According to DFT (PBEsol), a neutral Ga vacancy (site 2 of 6) in Ga6As5Sb in P3m1 (36-atom cell, from the pure elements) (remark: doubtful) has a defect formation enthalpy ΔHf of 2.9 eV.
At the HSE06 hybrid DFT level, neutral Mo_{Hf} in CoMoTiHf in No. 216 (32-atom cell, from the pure elements) (remark: doubtful: it includes the strain energy of another functional's geometry) shows a defect formation enthalpy ΔHf of 0.2 eV.
At the r2SCAN meta-GGA level, neutral Ni_{i} in AlNiPd4P in No. 123 (28-atom cell, from the pure elements) shows a defect formation enthalpy ΔHf of 1.7 eV.
At the DFT (PBEsol) level, neutral V_{La} (site 2 of 2) in LaSrO in No. 2 (36-atom cell, from the pure elements) shows a defect formation enthalpy ΔHf of 2.4 eV.
According to BLYP, a neutral Ga vacancy (site 1 of 2) in Ga4Al4PAs7 in R3 (32-atom cell, from the pure elements) (remark: doubtful: it includes the strain energy of another functional's geometry) has a defect formation enthalpy ΔHf of 2.1 eV.
At the DFT-LDA level, a neutral Si interstitial in Y8Si3PTe4 in R-3m (32-atom cell, from the pure elements) (remark: doubtful: it includes the strain energy of another functional's geometry) shows a defect formation enthalpy ΔHf of 1.6 eV.
According to r2SCAN+SOC, a neutral Ga-on-Au antisite (5-fold site) in Ba2Au3InGa4 in P-4m2 (30-atom cell, from the pure elements) (remark: doubtful: it includes the strain energy of another functional's geometry) has a defect formation enthalpy ΔHf of 0.4 eV.
According to DFT (PBEsol), neutral V_{Al} (site 5 of 5) in Al5Ga3N7As in No. 8 (32-atom cell, from the pure elements) has a defect formation enthalpy ΔHf of 6.8 eV.
According to r2SCAN meta-GGA, neutral Pt_{Cu} in CuPt3Ca2 in No. 166 (24-atom cell, from the pure elements) has a defect formation enthalpy ΔHf of -0.6 eV.
At the DFT (PBEsol) level, neutral As_{i} in Fr3As in No. 194 (24-atom cell, As-rich) shows a defect formation enthalpy ΔHf of 1.2 eV.
At the r2SCAN meta-GGA level, a neutral Ge vacancy in Cu7Ge in Fm-3m (32-atom cell, Ge-rich) shows a defect formation enthalpy ΔHf of 1.2 eV.
At the DFT-LDA level, neutral As_{Sb} (site 4 of 4) in In8PAs3Sb4 in No. 6 (32-atom cell, from the pure elements) (remark: doubtful: it includes the strain energy of another functional's geometry) shows a defect formation enthalpy ΔHf of -0.1 eV.
At the HSE06 hybrid DFT level, a neutral La vacancy in LaCuO3 in P21/c (40-atom cell, from the pure elements) (remark: doubtful: the cell isn't fully relaxed) shows a defect formation enthalpy ΔHf of 13.4 eV.
At the DFT (PBEsol) level, neutral Ag_{Pt} in Ag3Pt2Sc3 in No. 157 (24-atom cell, from the pure elements) shows a defect formation enthalpy ΔHf of 1.8 eV.
At the HSE06 hybrid DFT level, neutral N_{C} (site 1 of 2) in Ti2CN in No. 2 (24-atom cell, from the pure elements) (remark: doubtful: it includes the strain energy of another functional's geometry) shows a defect formation enthalpy ΔHf of -1.5 eV.
According to AM05, neutral V_{Ni} (site 1 of 2) in Ni3La4Sb8 in No. 42 (30-atom cell, from the pure elements) (remark: doubtful: it includes the strain energy of another functional's geometry) has a defect formation enthalpy ΔHf of 0.7 eV.
At the r2SCAN meta-GGA level, neutral Ge_{i} in IrCoLaGe2 in No. 119 (25-atom cell, from the pure elements) shows a defect formation enthalpy ΔHf of 3.2 eV.
According to DFT (PBEsol), neutral V_{Ir} (site 2 of 3) in Al6RhIr3 in No. 156 (30-atom cell, from the pure elements) has a defect formation enthalpy ΔHf of 1.7 eV.
At the MACE-MPA-0 (machine-learned potential) level, neutral As_{Pt} (4-fold site) in Pt2BaAs2 in No. 139 (30-atom cell, from the pure elements) shows a defect formation enthalpy ΔHf of 0.6 eV.
At the DFT (PBEsol) level, neutral As_{Al} (site 2 of 2) in AlBAs2 in No. 160 (72-atom cell, from the pure elements) shows a defect formation enthalpy ΔHf of 1.8 eV.
According to MACE-MPA-0 (machine-learned potential), neutral V_{Ge} in SnGeSi in No. 119 (30-atom cell, from the pure elements) has a defect formation enthalpy ΔHf of 1.5 eV.
According to MACE-MPA-0 (machine-learned potential), neutral V_{Mg} (next to 3 S and 1 Se) in Zn3Mg2S4Se in No. 8 (30-atom cell, from the pure elements) has a defect formation enthalpy ΔHf of 4.7 eV.
At the r2SCAN+SOC level, a neutral La vacancy in La2Ir4GaAs3 in P-4m2 (30-atom cell, from the pure elements) (remark: doubtful: it includes the strain energy of another functional's geometry) shows a defect formation enthalpy ΔHf of 4.5 eV.
At the HSE06 hybrid DFT level, a neutral Se vacancy (7-fold site) in Cs2SrPb2Se4 in C2/m (27-atom cell, from the pure elements) (remark: doubtful: it includes the strain energy of another functional's geometry) shows a defect formation enthalpy ΔHf of 2.6 eV.
According to DFT-LDA, neutral V_{Se} (site 3 of 5) in Zr4HfSe10 in No. 12 (30-atom cell, from the pure elements) (remark: doubtful: it includes the strain energy of another functional's geometry) has a defect formation enthalpy ΔHf of 3.3 eV.
According to DFT (PBEsol), neutral V_{Sn} (6-fold site) in Sn3O4 in No. 55 (42-atom cell, Sn-rich) has a defect formation enthalpy ΔHf of 4.2 eV.
At the optPBE-vdW level, a neutral Pt vacancy (site 3 of 4) in Mg2Pt9Sn in P4/mmm (24-atom cell, from the pure elements) shows a defect formation enthalpy ΔHf of 1.8 eV.
According to r2SCAN+rVV10, neutral V_{Ni} in AuNi4Ti in No. 216 (24-atom cell, from the pure elements) has a defect formation enthalpy ΔHf of 1.4 eV.
According to r2SCAN+rVV10, neutral H_{i} in MnBaAs2O8 in No. 12 (36-atom cell, from the pure elements) (remark: not the ground state; doubtful: it includes the strain energy of another functional's geometry) has a defect formation enthalpy ΔHf of -0.4 eV.
According to r2SCAN meta-GGA, neutral V_{Pd} (next to 2 Au, 8 Pd and 2 Pt) in AuPd6Pt in No. 123 (32-atom cell, from the pure elements) has a defect formation enthalpy ΔHf of 1.1 eV.
At the optPBE-vdW level, neutral H_{i} in Hf2Ge in No. 189 (27-atom cell, Ge-rich) (remark: doubtful: it includes the strain energy of another functional's geometry) shows a defect formation enthalpy ΔHf of -0.5 eV.
At the SOGGA11 level, neutral Ti_{Mo} (site 2 of 3) in Mo3TiHf2N6 in No. 1 (36-atom cell, from the pure elements) (remark: doubtful: it includes the strain energy of another functional's geometry) shows a defect formation enthalpy ΔHf of -1.9 eV.